Computed values

PBEsol gives BrCl₃Cs₂Ge in Fmm2 a theoretical band gap of 1.43 eV. r²SCAN gives the AlBNP(112̄0) surface in P3m1 (film thickness 6.3 Å) an EA of 3.19 eV.